First-principles data

compound & symmetry & case & method & remark & result & experimental value \\
\hline
AlGa₂PAs₂ & Cm, no. 8 & (010) surface, 7.9-Å-thick slab & SCAN & doubtful: it includes the strain energy of another functional's geometry & surface formation energy 0.8 J/m2 & - \\
Ga₃Se₂S & Cm, no. 8 & free-standing 2D crystal, 1-layer & HSE06@PBE & doubtful & VBM depth below vacuum 6.5 eV & - \\
ordered Hf₀.₂₅Ti₀.₇₅Si₂ & C2, no. 5 & Zn_Si defect (next to 2 Hf, 6 Si and 4 Ti), 1 of 24 replaced & r2SCAN meta-GGA & - & average DOS within approximately ±0.4 eV of the Fermi level 0.240 states/eV per atom & - \\
Ni & - & (111) surface, 12.2-Å-thick slab & DFT (PBE) & - & surface formation energy 1.9 J/m2 & Ni (Fm-3m): mean surface energy 2.28 J/m² \\